First-principles data

When the reaction Ir(MeCp)(chd)* + H* → Ir(chd)* + MeCpH* on Ir(111) (MeCpH: 1-methylcyclopentadiene, chd: 1,3-cyclohexadiene) is calculated with harmonic transition-state theory on optB88-vdW//rev-vdW-DF2 (remark: the same calculation in rev-vdW-DF2 missed its lab check on barriers; only an estimate, as no saddle converged), the log10 of the forward rate constant in s⁻¹ at 200 °C, per site at unit coverages is 1.5, the log10 of the forward rate constant in s⁻¹ at 300 °C, per site at unit coverages is 3.4, the log10 of the forward rate constant in s⁻¹ at 400 °C, per site at unit coverages is 4.8 and the log10(k_rev/s⁻¹) at 300 °C, per site at unit coverages is -17.1.
We ran harmonic transition-state theory on r2SCAN+rVV10//rev-vdW-DF2 on the reaction Me-amd* → CH3NC(CH2)NCH3* + H* on Si-terminated CoSi2(111) (Me-amd: N,N'-dimethylacetamidinate) (remark: the same calculation in rev-vdW-DF2 missed its lab check on barriers) and found that its log10(kf/s⁻¹) at 200 °C is 4.9, its log10(kf/s⁻¹) at 300 °C is 6.2, its log10(kf/s⁻¹) at 400 °C is 7.1 and its log10(k_rev/s⁻¹) at 300 °C, per site at unit coverages is 7.3.
When the surface reaction Al(CH3)3(ads) → Al(CH3)2(ads) + CH3(ads) on Al/Sc-terminated Al3Sc(111) with preadsorbed Sc at a coverage of 10.3 nm⁻² (lateral cell area: 1.16 nm²) is calculated with harmonic transition-state theory on RPBE//rev-vdW-DF2 (remark: the surface itself rearranges; the program warned about an electronic state; the barrier may be too high, as the path starts above the reactants' lowest state; may be too fast, as any rise to the separated fragments isn't counted), the log10(kf/s⁻¹) at 200 °C is 5.2, the log10(kf/s⁻¹) at 300 °C is 6.7 and the log10(kf/s⁻¹) at 400 °C is 7.7.
When the CCCH2CH(O)O + O → CCCHCH(O)O + OH reaction with all species adsorbed on W(110) is calculated with harmonic transition-state theory on r2SCAN+rVV10//rev-vdW-DF2 (remark: the same calculation in rev-vdW-DF2 missed its lab check on barriers), the log10 of the forward rate constant in s⁻¹ at 200 °C, per site at unit coverages is -8.7, the log10 of the forward rate constant in s⁻¹ at 300 °C, per site at unit coverages is -4.9, the log10 of the forward rate constant in s⁻¹ at 400 °C, per site at unit coverages is -2.2 and the log10(k_rev/s⁻¹) at 300 °C, per site at unit coverages is 7.0.
We ran harmonic transition-state theory on optB88-vdW//rev-vdW-DF2 on the reaction of adsorbed cyclo[C(CH2)CHCHCHCH] with adsorbed O to adsorbed cyclo[C(CH)CHCHCHCH] and OH on Rh(111) (remark: the same calculation in rev-vdW-DF2 missed its lab check on barriers) and found that its log10 of the forward rate constant in s⁻¹ at 200 °C, per site at unit coverages is -3.5, its log10 of the forward rate constant in s⁻¹ at 300 °C, per site at unit coverages is -0.6, its log10 of the forward rate constant in s⁻¹ at 400 °C, per site at unit coverages is 1.5 and its log10(k_rev/s⁻¹) at 300 °C, per site at unit coverages is 6.2.
We ran harmonic transition-state theory on r2SCAN+rVV10//rev-vdW-DF2 on SiCl2N(C(CH3)(NCH(CH3)2))(CH(CH3)2)* → iPr-amd* + SiCl2* on the Ni-terminated δ-Ni2Si(100) surface (axes b < a < c) (iPr-amd: N,N'-diisopropylacetamidinate) (remark: the same calculation in rev-vdW-DF2 missed its lab check on barriers) and found that its log10(kf/s⁻¹) at 200 °C is 7.0, its log10(kf/s⁻¹) at 300 °C is 7.9, its log10(kf/s⁻¹) at 400 °C is 8.6 and its log10(k_rev/s⁻¹) at 300 °C, per site at unit coverages is 5.7.
We ran harmonic transition-state theory on RPBE//rev-vdW-DF2 on the reaction CH2OH* → CH2* + OH* on Ru(10-15) and found that its log10(kf/s⁻¹) at 200 °C is 8.9, its log10(kf/s⁻¹) at 300 °C is 9.8, its log10(kf/s⁻¹) at 400 °C is 10.4 and its log10(k_rev/s⁻¹) at 300 °C, per site at unit coverages is 0.1.
We ran harmonic transition-state theory on RPBE//rev-vdW-DF2 on the HCOOH + Cl → HCOO + HCl reaction with all species adsorbed on Ni(111) (remark: only an estimate, as no saddle converged) and found that its log10 of the forward rate constant in s⁻¹ at 200 °C, per site at unit coverages is 1.0, its log10 of the forward rate constant in s⁻¹ at 300 °C, per site at unit coverages is 3.0, its log10 of the forward rate constant in s⁻¹ at 400 °C, per site at unit coverages is 4.5 and its log10(k_rev/s⁻¹) at 300 °C, per site at unit coverages is 8.7.
When the reaction ZrCl3* → ZrCl2* + Cl* on Si-terminated ZrSi2(021) (axes c < a < b) is calculated with harmonic transition-state theory on RPBE//rev-vdW-DF2, the log10(kf/s⁻¹) at 200 °C is 2.7, the log10(kf/s⁻¹) at 300 °C is 4.5, the log10(kf/s⁻¹) at 400 °C is 5.7 and the log10(k_rev/s⁻¹) at 300 °C, per site at unit coverages is 4.3.
When the reaction IrCl(CO)3* + AlH2* → Ir(CO)3* + AlH2Cl* on the Al/Ir-terminated IrAl(110) surface is calculated with harmonic transition-state theory on optB88-vdW//rev-vdW-DF2 (remark: the same calculation in rev-vdW-DF2 missed its lab check on barriers; a bond is so stretched that an adsorbate may be little more than its pieces; the barrier may be far too high, as the path may not begin at the reactant's lowest pose; only an estimate, as no saddle converged), the log10 of the forward rate constant in s⁻¹ at 200 °C, per site at unit coverages is 5.0, the log10 of the forward rate constant in s⁻¹ at 300 °C, per site at unit coverages is 6.4, the log10 of the forward rate constant in s⁻¹ at 400 °C, per site at unit coverages is 7.4 and the log10(k_rev/s⁻¹) at 300 °C, per site at unit coverages is -6.7.
When the reaction Ti(NH2)F4* → Ti(HF)(NH)F3* on N/Ti-terminated TiN(100) is calculated with harmonic transition-state theory on rev-vdW-DF2 (remark: this method missed its lab check on barriers; no saddle, and the path may rise further), the log10(kf/s⁻¹) at 200 °C is -3.4, the log10(kf/s⁻¹) at 300 °C is -0.6, the log10(kf/s⁻¹) at 400 °C is 1.4 and the log10(k_rev/s⁻¹) at 300 °C is 12.8.
When the CH3CH + O → CH3C + OH reaction with all species adsorbed on Mo(321) is calculated with harmonic transition-state theory on r2SCAN+rVV10//rev-vdW-DF2 (remark: the same calculation in rev-vdW-DF2 missed its lab check on barriers), the log10 of the forward rate constant in s⁻¹ at 200 °C, per site at unit coverages is 2.3, the log10 of the forward rate constant in s⁻¹ at 300 °C, per site at unit coverages is 4.1, the log10 of the forward rate constant in s⁻¹ at 400 °C, per site at unit coverages is 5.4 and the log10(k_rev/s⁻¹) at 300 °C, per site at unit coverages is 4.1.
We ran harmonic transition-state theory on r2SCAN+rVV10//rev-vdW-DF2 on nitrogen loss from adsorbed HCN (HCN* → CH* + N*) on the Ni/Si-terminated NiSi(010) slab with bulk axes b < a < c (remark: the same calculation in rev-vdW-DF2 missed its lab check on barriers) and found that its log10(kf/s⁻¹) at 200 °C is 0.4, its log10(kf/s⁻¹) at 300 °C is 2.5, its log10(kf/s⁻¹) at 400 °C is 4.1, its log10(k_rev/s⁻¹) at 300 °C, per site at unit coverages is -5.3 and its log10 γ at 300 °C, γ = reaction probability per gas-surface collision is 0.0.
We ran harmonic transition-state theory on RPBE//rev-vdW-DF2 on the reaction WCl5* + SiH3* → WCl4* + SiH3Cl* on Si-terminated tetragonal WSi2(112) (remark: the saddle is mainly another motion than the bond's breaking; a reactant or product has no intact minimum; further bonds break past the saddle) and found that its log10 of the forward rate constant in s⁻¹ at 200 °C, per site at unit coverages is 4.2, its log10 of the forward rate constant in s⁻¹ at 300 °C, per site at unit coverages is 5.4 and its log10 of the forward rate constant in s⁻¹ at 400 °C, per site at unit coverages is 6.2.
When the reaction TaCl* + H* → Ta* + HCl* on N-terminated ε-TaN(10-11) is calculated with harmonic transition-state theory on rev-vdW-DF2 (remark: this method missed its lab check on barriers; freeing the products takes more than this barrier; only an estimate, as no saddle converged; a reactant or product has no intact minimum), the log10 of the forward rate constant in s⁻¹ at 200 °C, per site at unit coverages is -24.0, the log10 of the forward rate constant in s⁻¹ at 300 °C, per site at unit coverages is -17.3 and the log10 of the forward rate constant in s⁻¹ at 400 °C, per site at unit coverages is -12.5.
When the reaction AlH2(acac)* → AlH(acac)* + H* on Cu(111) (acac: acetylacetonate) is calculated with harmonic transition-state theory on optB88-vdW//rev-vdW-DF2 (remark: the same calculation in rev-vdW-DF2 missed its lab check on barriers; the saddle is mainly another motion than the bond's breaking; further bonds break past the saddle), the log10(kf/s⁻¹) at 200 °C is 11.5, the log10(kf/s⁻¹) at 300 °C is 11.9, the log10(kf/s⁻¹) at 400 °C is 12.2, the log10(k_rev/s⁻¹) at 300 °C, per site at unit coverages is 9.6 and the log10 γ at 300 °C, γ = reaction probability per gas-surface collision is 0.0.
We ran harmonic transition-state theory on rev-vdW-DF2 on TiI4(ads) → TiI3(ads) + I(ads) on Al-terminated Al3Ti(110) (remark: this method missed its lab check on barriers) and found that its log10(kf/s⁻¹) at 200 °C is 11.6, its log10(kf/s⁻¹) at 300 °C is 11.8, its log10(kf/s⁻¹) at 400 °C is 11.9, its log10(k_rev/s⁻¹) at 300 °C, per site at unit coverages is 10.3 and its log10 γ at 300 °C, γ = reaction probability per gas-surface collision is 0.0.
When CHCC(a) → CCC(a) + H(a) on CoAl(110)-Al/Co is calculated with harmonic transition-state theory on rev-vdW-DF2 (remark: this method missed its lab check on barriers; the program warned about an electronic state), the log10(kf/s⁻¹) at 200 °C is 7.2, the log10(kf/s⁻¹) at 300 °C is 8.2, the log10(kf/s⁻¹) at 400 °C is 9.0 and the log10(k_rev/s⁻¹) at 300 °C, per site at unit coverages is 5.8.
When the reaction Mo((CH3)3CNH)(NH)* → Mo((CH3)3CNH2)N* on Mo/N-terminated β-Mo2N(001) is calculated with harmonic transition-state theory on r2SCAN+rVV10//rev-vdW-DF2 (remark: the same calculation in rev-vdW-DF2 missed its lab check on barriers), the log10(kf/s⁻¹) at 200 °C is -12.0, the log10(kf/s⁻¹) at 300 °C is -7.5, the log10(kf/s⁻¹) at 400 °C is -4.3 and the log10(k_rev/s⁻¹) at 300 °C is 0.1.
When SiHF2(ads) → SiHF(ads) + F(ads) on Si-terminated Mo3Si(110) is calculated with harmonic transition-state theory on r2SCAN+rVV10//rev-vdW-DF2 (remark: the same calculation in rev-vdW-DF2 missed its lab check on barriers), the log10(kf/s⁻¹) at 200 °C is 7.6, the log10(kf/s⁻¹) at 300 °C is 8.4, the log10(kf/s⁻¹) at 400 °C is 9.1 and the log10(k_rev/s⁻¹) at 300 °C, per site at unit coverages is 10.4.
When the reaction Al(CH3)3F* + TiF3* → Al(CH3)2F* + Ti(CH3)F3* on Al-terminated γ-TiAl(110) is calculated with harmonic transition-state theory on optB88-vdW//rev-vdW-DF2 (remark: the same calculation in rev-vdW-DF2 missed its lab check on barriers; a lower minimum lies just before the saddle), the log10 of the forward rate constant in s⁻¹ at 200 °C, per site at unit coverages is 6.6, the log10 of the forward rate constant in s⁻¹ at 300 °C, per site at unit coverages is 7.7 and the log10 of the forward rate constant in s⁻¹ at 400 °C, per site at unit coverages is 8.5.
We ran harmonic transition-state theory on RPBE//rev-vdW-DF2 on the reaction Pt(acac)* → Pt* + acac* on Pt(111) (acac: acetylacetonate) and found that its log10(kf/s⁻¹) at 200 °C is -3.0, its log10(kf/s⁻¹) at 300 °C is -0.4, its log10(kf/s⁻¹) at 400 °C is 1.5 and its log10(k_rev/s⁻¹) at 300 °C, per site at unit coverages is 13.1.
When the reaction CH2NH2* → CH2* + NH2* on Si-terminated C49-TiSi2(021) (axes a < c < b) is calculated with harmonic transition-state theory on optB88-vdW//rev-vdW-DF2 (remark: the same calculation in rev-vdW-DF2 missed its lab check on barriers), the log10(kf/s⁻¹) at 200 °C is -1.7, the log10(kf/s⁻¹) at 300 °C is 0.9, the log10(kf/s⁻¹) at 400 °C is 2.8 and the log10(k_rev/s⁻¹) at 300 °C, per site at unit coverages is -7.5.
We ran harmonic transition-state theory on RPBE//rev-vdW-DF2 on the CHCCHCHCHC* ⟶ CCHCHCHC* + CH* dissociation on the mixed Ru/Si-terminated (110) facet of RuSi (CsCl type) (remark: the barrier may be too low, as DFT didn't follow the whole path) and found that its log10(kf/s⁻¹) at 200 °C is -4.4, its log10(kf/s⁻¹) at 300 °C is -1.4, its log10(kf/s⁻¹) at 400 °C is 0.8 and its log10(k_rev/s⁻¹) at 300 °C, per site at unit coverages is 5.3.